First-principles data

LiInO2 (I4_1/amd) ([001] axis strained uniaxially by -1%) was studied in HSE06@PBE, where its calculated direct gap E_g,dir equals 4.083 eV. BaFe2ZrO6 (P4/mmm) was studied in PBEsol, where its mean atomic volume equals 10.7 Å³ per atom. Within PET-OMat-S+D3(BJ) (machine-learned potential), Cs2MnS2 (Ibam) ([001] axis strained uniaxially by -0.75%) is found to have an energy difference ΔE with respect to the unstrained lattice of 0.247 meV per atom and a uniaxial stress (tension positive) of -0.327 GPa. Ba2SrHf3O9 (Pmm2) was studied in r2SCAN (remark: doubtful), where its mean atomic volume equals 14.4 Å³ per atom. CsLaO2 (P4mm) was studied in LDA (remark: doubtful), where its c equals 4.339 Å. BiRuAl2O6 (R3) was studied in SevenNet-l3i5 (machine-learned potential), where its mean atomic volume equals 10.7 Å³ per atom. NaMnP (P4/nmm) was studied in PBE, where its net magnetization equals 0.46 μ_B/atom. La2O3 (P6/mmm) (+2% biaxial strain in the (0001) plane, other dimensions held) was studied in PBEsol, where its energy difference ΔE with respect to the unstrained lattice equals 9.890 meV per atom and its average in-plane stress (σ_xx + σ_yy)/2 (tensile > 0) equals 3.631 GPa. BiAlO3 (R3c) (fixed BiFeO3 cell) was studied in PBE, where its mean nearest-neighbour (NN) spacing equals 1.977 Å and its average distance from the Al site to its 6 nearest neighbors equals 2.020 Å. AgSbTe2 (R-3m) was studied in PBEsol, where its E_f equals -0.08 eV/atom. Experiment gives AgSbTe2 (Fm-3m) a formation enthalpy of -44.5 kJ/mol (298 K, EMF). Within PBE, Ti2NBr (Pmm2) (-0.75% (001) biaxial strain) is found to have a density of states within about 0.2 eV of the Fermi energy of 0.605 states/eV per atom, a ⟨v_F⟩ of 2.241 10⁵ m/s, an energy difference ΔE with respect to the unstrained lattice of 1.571 meV per atom and an average in-plane stress (σ_xx + σ_yy)/2 (tensile > 0) of -2.255 GPa. Within SevenNet-l3i5 (machine-learned potential), a sheet of In2ClBr (+1% biaxial strain in its plane) is found to have an energy difference ΔE with respect to the unstrained lattice of 0.581 meV per atom and an average in-plane stress (tensile positive) of 0.172 N/m.